Calculated properties

C₃H₄I₂O₂ (P2₁/c) | HSE06+D3 | smallest first-neighbour distance of iodine 2.133 Å | longest I bond length in the first coordination shell 2.143 Å